1. BaScCuTe3 in P21/m, (001) surface, 9.2 Å film: PBEsol electron affinity 3.97 eV
2. SrAg₂GeS₄ in I222, (001) surface, 7.6 Å film: HSE06 electron affinity 3.41 eV
3. pyrite-type PbO2 in Pa-3, (001) surface, 8.1 Å film: PBEsol+D3(BJ) electron affinity 6.95 eV
4. Sr2SbBr, (001) film, about 10 Å thick ({100} on the underlying cubic axes), with Bi for the outermost Sb: PBEsol electron affinity 2.95 eV
5. zinc oxide in Pnma, (001) surface, 13.0 Å film: r2SCAN electron affinity 4.10 eV [lab value: ZnO (wurtzite, P63mc): electron affinity = 4.35 eV]
6. HfZrS₃Se in C2/m, two-dimensional (2D) nanosheet, 3 layers: rVV10 electron affinity 5.41 eV
7. Li₄CuNBr₂ in Immm, (100) surface, 7.3 Å film: r2SCAN electron affinity 2.81 eV
8. Th2N2Se in P-3m1, (11-20) surface, 6.0 Å film: HISS electron affinity 2.10 eV
9. In₂AsBi in I4̄2d, (110) surface, 9.2 Å film: PBEsol electron affinity 4.00 eV
10. strontium calcium telluride (SrCa₂Te₃) in P3̄m1, (112̄0) surface, 13.6 Å film: r2SCAN electron affinity 2.57 eV
11. indium aluminum chloride (InAlCl₆) in C2, two-dimensional (2D) nanosheet, 2 layers: r²SCAN+D3(BJ) electron affinity 3.76 eV
12. In2Ga2N3As in Cm, (010) surface, 8.5 Å film: rMS-RPBEl electron affinity 4.34 eV
13. BeZn₄S₃Te₂ in R3m, (112̄0) surface, 3.9 Å film: HSE06 electron affinity 2.64 eV
14. cesium strontium tin selenide (Cs₂SrSn₂Se₄) in C2/m, (010) surface, 4.2 Å film: HSE06 (remark: doubtful: the cells may differ in a second way, such as a distortion that only some of them made, so their differences needn't come from the stated change) electron affinity 2.79 eV
15. K₂S₂O₅ in P2₁/m, (010) surface, 9.2 Å film: r2SCAN electron affinity 2.33 eV
16. AlB2As3 in I-4m2, (100) surface, 3.5 Å film: PBEsol electron affinity 4.05 eV